At the HSE06 on r²SCAN geometries level, a Ga atom (neighbours O at 1.81, 1.85 and 1.94 Å; nearest metal Ga at 2.97 Å; 1.79 Å from the defect) with the most spin in its sphere at an O vacancy holding two H (charge +1; as H2; the missing O was bonded to 1 In and 2 Ga; nearest metals Ga at 1.8 Å, In at 2.1 Å, Ga at 3.0 Å, Ga at 3.0 Å and Ga at 3.2 Å) in a-InGaO (In:Ga = 1:1) (remark: a learned potential made the glass; it may ionize in a larger cell; this form is never the stable one in HSE06) shows a net s spin on the atom (in its PAW sphere) of 0.098 electrons, a net p spin on the atom (in its PAW sphere) of 0.091 electrons and a net d spin on the atom (in its PAW sphere) of 0.006 electrons. At the HSE06 on r²SCAN geometries level, an In atom (neighbours O at 2.09, 2.09, 2.15, 2.18, 2.24 and 2.34 Å; nearest metal Ga at 2.96 Å; 5.2 Å from the defect) at an O vacancy (charge +1; the missing O was bonded to 1 In and 2 Ga; nearest metals Ga at 1.7 Å, In at 2.7 Å, Ga at 2.9 Å, Ga at 3.0 Å and Zn at 3.1 Å) in amorphous InGaZnO_x (In/Ga/Zn molar ratio 1/2/1) (remark: a learned potential made the glass; this form is never the stable one in HSE06) shows a net s spin on the atom (in its PAW sphere) of 0.001 electrons, a net p spin on the atom (in its PAW sphere) of 0.001 electrons and a net d spin on the atom (in its PAW sphere) of 0.000 electrons. At the r2SCAN level, a Ga atom (neighbours O at 1.82, 1.82 and 1.83 Å; nearest metal Zn at 2.75 Å; 2.15 Å from the defect) with the most spin in its sphere at an O vacancy (charge +1; the missing O was bonded to 1 In, 1 Ga and 1 Zn; nearest metals Zn at 1.7 Å, Ga at 2.1 Å, In at 2.5 Å, Ga at 3.2 Å and Ga at 3.5 Å) in non-crystalline InGaZnO<sub>4</sub> formed by cooling at 270 kelvin per picosecond (remark: a learned potential made the glass; this form is never the stable one in HSE06) shows a net s spin on the atom (in its PAW sphere) of 0.055 electrons, a net p spin on the atom (in its PAW sphere) of 0.086 electrons and a net d spin on the atom (in its PAW sphere) of 0.014 electrons. At the r2SCAN level, an O atom (neighbours Ga at 1.82 Å (which has 3 O), Ga at 2.10 Å (5 O), In at 2.30 Å (5 O), In at 2.35 Å (6 O); 3.01 Å from the defect) at an O vacancy (charge +1; the missing O was bonded to 1 In and 2 Ga; nearest metals Ga at 1.8 Å, In at 2.1 Å, Ga at 2.6 Å, Ga at 3.4 Å and Ga at 3.7 Å) in amorphous InGaZnO_x (In/Ga/Zn molar ratio 2/3/1) (remark: a learned potential made the glass; this form is never the stable one in HSE06) shows a net s spin on the atom (in its PAW sphere) of 0.005 electrons and a net p spin on the atom (in its PAW sphere) of 0.052 electrons. According to r2SCAN, an In atom (neighbours O at 2.03, 2.08, 2.08 and 2.08 Å; nearest metal Zn at 3.02 Å; 2.51 Å from the defect) at an O vacancy holding one H (charge 0; as H on metal; the missing O was bonded to 3 In and 1 Ga; nearest metals In at 1.8 Å, In at 1.9 Å, In at 2.5 Å, In at 3.3 Å and In at 3.4 Å) in amorphous In-Ga-Zn oxide (In:Ga:Zn = 4:1:1) (remark: a learned potential made the glass; it may ionize in a larger cell; this form is never the stable one in HSE06) has a net s spin on the atom (in its PAW sphere) of 0.002 electrons, a net p spin on the atom (in its PAW sphere) of -0.001 electrons and a net d spin on the atom (in its PAW sphere) of 0.000 electrons. At the LAK on r²SCAN geometries level, an In atom (neighbours O at 2.07, 2.13, 2.14, 2.16 and 2.18 Å; nearest metal Ga at 3.06 Å; 4.21 Å from the defect) at an O vacancy (charge +1; the missing O was bonded to 1 Ga and 3 Zn; nearest metals Zn at 1.8 Å, Zn at 2.1 Å, Zn at 2.3 Å, Ga at 2.7 Å and Zn at 2.9 Å) in amorphous InGaZnO_x (In/Ga/Zn molar ratio 1/3/6) (remark: a learned potential made the glass; this form is never the stable one in HSE06) shows a net s spin on the atom (in its PAW sphere) of 0.001 electrons, a net p spin on the atom (in its PAW sphere) of -0.001 electrons and a net d spin on the atom (in its PAW sphere) of 0.001 electrons. At the HSE06 on r²SCAN geometries level, an In atom (neighbours O at 2.09, 2.12, 2.19, 2.21 and 2.21 Å; nearest metal Ga at 3.03 Å; 4.35 Å from the defect) at an O vacancy (charge +1; the missing O was bonded to 2 Ga and 1 Zn; nearest metals Ga at 1.8 Å, Ga at 1.9 Å, Zn at 2.2 Å, Zn at 3.6 Å and Zn at 3.7 Å) in amorphous InGaZnO_x (In/Ga/Zn molar ratio 1/4/1) (remark: a learned potential made the glass; this form is never the stable one in HSE06) shows a net s spin on the atom (in its PAW sphere) of 0.003 electrons, a net p spin on the atom (in its PAW sphere) of 0.001 electrons and a net d spin on the atom (in its PAW sphere) of 0.000 electrons. According to HSE06 on r²SCAN geometries, an O atom (neighbours Ga at 1.84 Å (which has 3 O), Ga at 1.93 Å (5 O), Zn at 2.10 Å (4 O), Zn at 2.17 Å (4 O); 2.33 Å from the defect) at an O vacancy (charge +1; the missing O was bonded to 1 Ga and 3 Zn; nearest metals Ga at 1.7 Å, Zn at 1.9 Å, Zn at 2.5 Å, Zn at 2.7 Å and Ga at 3.2 Å) in a-GaZnO (Ga:Zn = 1:5) (remark: a learned potential made the glass; this form is never the stable one in HSE06) has a net s spin on the atom (in its PAW sphere) of 0.007 electrons and a net p spin on the atom (in its PAW sphere) of 0.065 electrons. According to r2SCAN, an In atom (neighbours O at 2.04, 2.12, 2.13, 2.30, 2.36 and 2.38 Å; nearest metal Zn at 2.99 Å; 3.72 Å from the defect) at an O vacancy (charge +1; the missing O was bonded to 1 In and 3 Zn; nearest metals Zn at 1.9 Å, In at 1.9 Å, Zn at 2.3 Å, Zn at 2.5 Å and Zn at 3.5 Å) in amorphous In-Ga-Zn oxide (In:Ga:Zn = 1:1:2) (remark: a learned potential made the glass; this form is never the stable one in HSE06) has a net s spin on the atom (in its PAW sphere) of 0.001 electrons, a net p spin on the atom (in its PAW sphere) of 0.000 electrons and a net d spin on the atom (in its PAW sphere) of 0.001 electrons. According to LAK on r²SCAN geometries, an In atom (neighbours O at 2.11, 2.16, 2.17, 2.21 and 2.46 Å; nearest metal Zn at 3.02 Å; 2.11 Å from the defect) at an O vacancy (charge +1; the missing O was bonded to 3 In and 1 Zn; nearest metals Zn at 1.9 Å, In at 2.1 Å, In at 2.2 Å, In at 2.8 Å and Zn at 3.0 Å) in amorphous In-Ga-Zn oxide (In:Ga:Zn = 5:1:3) (remark: a learned potential made the glass; it may ionize in a larger cell; this form is never the stable one in HSE06) has a net s spin on the atom (in its PAW sphere) of 0.054 electrons, a net p spin on the atom (in its PAW sphere) of 0.035 electrons and a net d spin on the atom (in its PAW sphere) of 0.008 electrons. At the HSE06 on r²SCAN geometries level, a Ga atom (neighbours O at 1.87, 1.93, 1.97 and 2.01 Å; nearest metal Ga at 2.96 Å; 1.94 Å from the defect) with the most spin in its sphere at an O vacancy (charge +1; the missing O was bonded to 3 Ga; nearest metals Ga at 1.9 Å, Ga at 2.1 Å, Ga at 2.2 Å, Zn at 2.9 Å and Ga at 3.0 Å) in a-GaZnO (Ga:Zn = 5:1) (remark: a learned potential made the glass; it may ionize in a larger cell; this form is never the stable one in HSE06) shows a net s spin on the atom (in its PAW sphere) of 0.097 electrons, a net p spin on the atom (in its PAW sphere) of 0.057 electrons and a net d spin on the atom (in its PAW sphere) of 0.010 electrons. According to LAK on r²SCAN geometries, an O atom (neighbours Zn at 1.93 Å (which has 5 O), Zn at 1.97 Å (4 O), In at 2.13 Å (5 O), In at 2.17 Å (6 O); 2.39 Å from the defect) at interstitial H (charge 0; as H on metal; nearest metals Zn at 1.7 Å, In at 1.9 Å, In at 2.8 Å, Zn at 2.9 Å and Zn at 3.0 Å) in amorphous InGaZnO_x (In/Ga/Zn molar ratio 3/1/2) (remark: a learned potential made the glass; the structure isn't a minimum in HSE06; this form is never the stable one in HSE06) has a net s spin on the atom (in its PAW sphere) of 0.004 electrons and a net p spin on the atom (in its PAW sphere) of 0.115 electrons. At the LAK on r²SCAN geometries level, an In atom (neighbours O at 2.05, 2.14, 2.26 and 2.33 Å; nearest metal Zn at 2.76 Å; 2.83 Å from the defect) with the most spin in its sphere at an O vacancy holding one H (charge 0; as H on metal; the missing O was bonded to 3 In and 1 Zn; nearest metals Zn at 1.9 Å, In at 2.5 Å, Zn at 2.6 Å, In at 2.6 Å and In at 2.8 Å) in amorphous InGaZnO_x (In/Ga/Zn molar ratio 5/1/6) (remark: a learned potential made the glass; the structure isn't a minimum in HSE06; it may ionize in a larger cell; this form is never the stable one in HSE06) shows a net s spin on the atom (in its PAW sphere) of 0.104 electrons, a net p spin on the atom (in its PAW sphere) of 0.047 electrons and a net d spin on the atom (in its PAW sphere) of 0.002 electrons. According to HSE06 on r²SCAN geometries, a Ga atom (neighbours O at 1.82, 1.84 and 1.88 Å; nearest metal Ga at 2.80 Å; 1.48 Å from the defect) at an O vacancy (charge +1; the missing O was bonded to 3 Ga; nearest metals Ga at 1.5 Å, Ga at 2.0 Å, Ga at 2.9 Å, Zn at 3.4 Å and Ga at 3.5 Å) in a-GaZnO (Ga:Zn = 2:1) (remark: a learned potential made the glass; this form is never the stable one in HSE06) has a net s spin on the atom (in its PAW sphere) of 0.053 electrons, a net p spin on the atom (in its PAW sphere) of 0.087 electrons and a net d spin on the atom (in its PAW sphere) of 0.015 electrons. At the LAK on r²SCAN geometries level, an O atom (neighbours Ga at 1.82 Å (which has 3 O), Ga at 2.04 Å (5 O), In at 2.14 Å (5 O); 3.03 Å from the defect) at an O vacancy (charge +1; the missing O was bonded to 3 Ga; nearest metals Ga at 1.8 Å, Ga at 2.2 Å, Ga at 2.4 Å, Ga at 3.4 Å and Ga at 3.5 Å) in a-InGaO (In:Ga = 1:5) (remark: a learned potential made the glass; this form is never the stable one in HSE06) shows a net s spin on the atom (in its PAW sphere) of 0.004 electrons and a net p spin on the atom (in its PAW sphere) of 0.062 electrons. At the r2SCAN level, an O atom (neighbours Ga at 1.75 Å (which has 3 O), Ga at 1.78 Å (4 O); 3.68 Å from the defect) at an O vacancy holding one H (charge 0; as H on metal; the missing O was bonded to 2 Ga and 2 Zn; nearest metals Zn at 1.9 Å, Ga at 2.1 Å, Ga at 2.1 Å, Zn at 2.3 Å and Zn at 3.2 Å) in amorphous Ga-Zn oxide (Ga:Zn = 1:1) (remark: a learned potential made the glass; this form is never the stable one in HSE06) shows a net s spin on the atom (in its PAW sphere) of 0.003 electrons and a net p spin on the atom (in its PAW sphere) of 0.138 electrons.